Calculated properties

low-density a-InGaZnO$_4$ (ρ = 4.75 g/cm³), O atom (bonded to 2 Ga and 1 Zn at 1.81 to 1.88 Å), defect-free, quenched sample 2 | DFT (r2SCAN) (remark: such values missed their lab check; a learned potential made the glass) | quadrupole coupling C_Q of ¹⁷O 6.25 MHz | field-gradient asymmetry η 0.28